Calculated properties

We ran HSE06 on r²SCAN geometries on an O atom (bonded to 2 In and 1 Ga; 3.69 Å from the defect) at an O vacancy holding one H (charge +1; as H on metal; the missing O was bonded to 3 In; nearest metals In at 1.9 Å, In at 2.1 Å, In at 2.1 Å, Zn at 3.2 Å and Zn at 3.4 Å) in amorphous InGaZnO4 of low density (4.75 g/cm³) (remark: such values missed their lab check; a learned potential made the glass) and found that its ¹⁷O quadrupole coupling constant (C_Q) is -4.16 MHz.